{"formula": "NiTaTi", "sg": "Fmmm, no. 69", "xc": "SevenNet-l3i5 (machine-learned potential)", "volume [Å³ per atom]": 15.2}
{"formula": "AuYSi", "sg": "P6₃mc, no. 186", "xc": "HSEsol", "remark": "without LO-TO splitting", "highest zone-center phonon frequency [cm⁻¹]": 315}